Neutral Au on the Si site (AuSi) (3-fold site) in Y2Au2Si3 (P2_1/m, no. 11) (28-atom cell) was studied in PBEsol, where its density of states within about 0.4 eV of the Fermi energy equals 0.287 states/eV per atom.

Cu substituting for Pd (4-fold site) in Pd2Si (P31m) (1 in 18) was studied in r2SCAN, where its density of states within about 0.4 eV of the Fermi energy equals 0.176 states/eV per atom.

Within PBEsol, chromium antimony triselenide (CrSbSe3) (Pnma, no. 62) is found to have a highest spin moment of any atom of 2.860 Bohr magnetons.

The (11-20) surface of IrAg2CuAl4 (P3m1, no. 156) (6.3 Å film) was studied in LDA (remark: doubtful: the cells may differ in a second way, such as a distortion that only some of them made, so their differences needn't come from the stated change), where its vacuum work function equals 4.62 eV.

Within WC, the (100) surface of V4Pd (Fmmm, no. 69) (7.7 Å film) is found to have a density of states within about 0.2 eV of the Fermi energy of 1.276 states/eV per atom.

A neutral C interstitial in YPt2B2C (I4/mmm) (30-atom cell) was studied in r2SCAN, where its density of states within about 0.4 eV of the Fermi energy equals 0.246 states/eV per atom.

A Lu-on-Hf substitution (LuHf) in HfTaSe2Te2 (P2/m, no. 10) (1 in 4) was studied in r2SCAN (remark: doubtful: it includes the strain energy of another functional's geometry), where its substitutional energy equals -0.85 eV.

A neutral vacant Mg site (VMg) (site 2 of 3) in Mg6CdZnS8 (P4/mmm, no. 123) (32-atom cell) was studied in r2SCAN (remark: doubtful: the moment doesn't fit the electron count, so bands are partly filled on this k-mesh), where its net μ_spin per cell equals 1.687 Bohr magnetons and its highest spin moment of any atom equals 0.176 Bohr magnetons.

Within r2SCAN+rVV10, a W-on-Zr substitution (WZr) in Hf3Zr2CN4 (C2/m, no. 12) (1 in 6) is found to have a density of states within about 0.4 eV of the Fermi energy of 0.299 states/eV per atom.

Within GAM, Zr3C (R-3m) is found to have a density of states within about 0.2 eV of the Fermi energy of 0.974 states/eV per atom and a mean magnitude of the group velocity on the Fermi surface of 2.607 10⁵ m/s.

Neutral Rh on the Hf site (RhHf) in HfRhP (P31m, no. 157) (27-atom cell, from the pure elements) was studied in HSE06 (remark: doubtful: it includes the strain energy of another functional's geometry), where its E_form equals 2.37 eV.

Within PBEsol, IrPb4 (P4/nbm, no. 125) is found to have a spectral reflectance at 589 nm of 64.44 %, an index of refraction n for 589 nm light of 2.993, a k (589 nm) of 4.210, an index of refraction n for 193 nm light of 0.681 and a k (193 nm) of 2.136.

Within r2SCAN, the (100) surface of tetragonal SFRO (8.3 Å film) (remark: doubtful) is found to have a highest spin moment of any atom of 3.648 Bohr magnetons.

Within r2SCAN, a Ni-on-Co substitution (NiCo) (site 5 of 6) in Co3Ag2 (P3m1, no. 156) (5.56% Ni) is found to have a density of states within about 0.4 eV of the Fermi energy of 0.688 states/eV per atom, a spin polarization near E_F of -62.27 %, a net μ_spin per cell of 32.53 Bohr magnetons and a highest spin moment of any atom of 2.045 Bohr magnetons.

VNi14Si (P4/mmm, no. 123) was studied in PBEsol+DMFT, where its largest long-lived d-shell local moment in the paramagnetic state equals 0.364 Bohr magnetons and its highest instantaneous on-site magnetic moment of the d electrons equals 1.887 Bohr magnetons.

A freestanding sheet of SnGeSe2 (P2_1/c, no. 14) (2 layers) was studied in HISS, where its E_vac − E_VBM equals 5.14 eV.